Simulation summary

Within DFT (LDA), ordered Ge<sub>0.25</sub>Si<sub>0.75</sub> (Pmmn, #59) ((001) biaxial strain, ε<sub>∥</sub> = +3%, ε<sub>⊥</sub> = 0) is found to have an energy relative to the unstrained structure of 22.41 meV atom⁻¹ and a ⟨σ<sub>∥</sub>⟩ (tension positive) of 5.565 GPa. ellisite (Tl3AsS3) (R3m) was studied in PBE0, where its calculated band-gap energy equals 2.2 eV. Within MACE-MPA-0 (machine-learned potential), ZnIr<sub>3</sub> (P-6m2, #187) is found to have a lowest optical phonon frequency at Γ (imaginary shown as negative) of 64.52 cm^-1. Within DFT (LDA), TaGe (P-6m2) is found to have an average DOS within approximately ±0.2 eV of the Fermi level of 0.422 states/eV per atom, an average Fermi velocity of 6.432 10⁵ m/s, a Drude ħω_p (rms average over x, y and z) of 5.869 eV, a ħω_p,ab of 5.860 eV, an unscreened plasma frequency along c of 5.887 eV and a directionally averaged resistivity–mean free path product of 11.24 10⁻¹⁶ Ω m². TaScP<sub>2</sub> (R-3m, #166) (in the unit cell of ScZrP<sub>2</sub>) was studied in TM, where its average DOS within approximately ±0.2 eV of the Fermi level equals 0.395 states/eV per atom and its average Fermi velocity equals 4.998 10⁵ m/s. Within DFT-HSE06, RuMo (P2<sub>1</sub>/m, #11) (remark: doubtful) is found to have an average Fermi velocity of 5.263 10⁵ m/s. BiOsBa<sub>2</sub>O<sub>6</sub> (R-3, #148) was studied in DFT-PBEsol (remark: not the ground state), where its lowest optical phonon frequency at Γ (imaginary shown as negative) equals 42.15 cm^-1. Within DFT-PBEsol, ordered GeS<sub>0.5</sub>Se<sub>0.5</sub> (I4<sub>1</sub>/amd, #141) (external pressure of 2 GPa) (remark: without LO-TO splitting) is found to have a highest optical phonon frequency at Γ of 200 cm^-1. Within PET-MAD-S 1.6 (machine-learned potential), hcp ruthenium metal (P6<sub>3</sub>/mmc, #194) (-2% [1-100] uniaxial strain) is found to have a lowest optical phonon frequency at Γ (imaginary shown as negative) of 190.7 cm^-1. Within vdW-DF-cx, ZnIr<sub>3</sub>Y<sub>2</sub> (R-3m, #166) is found to have an average DOS within approximately ±0.2 eV of the Fermi level of 0.662 states/eV per atom. Within HISS+SOC, Ga3AlAs3Bi (R3m) is found to have a calculated band-gap energy of 0.0 eV. Within DFT-PBEsol, SrCaRhGa (R3m) (remark: without LO-TO splitting) is found to have a highest optical phonon frequency at Γ of 234 cm^-1. Within DFT (LDA), NiRh<sub>2</sub>YB (P4/mmm, #123) (-2% [100] uniaxial strain) is found to have an average DOS within approximately ±0.2 eV of the Fermi level of 0.075 states/eV per atom. half-Heusler RuNbSb was studied in OFR2, where its formation energy per atom equals -0.5 eV/atom. Ca<sub>4</sub>GeS<sub>5</sub> (I4, #79) (in the unit cell of Ca<sub>4</sub>GeSe<sub>5</sub>) was studied in v2-sregTM, where its calculated band-gap energy equals 2.6 eV. Within DFT-r2SCAN, Sn<sub>5</sub>Ge<sub>4</sub>C<sub>3</sub> (Cm, #8) (remark: doubtful) is found to have an average DOS within approximately ±0.4 eV of the Fermi level of 0.265 states/eV per atom.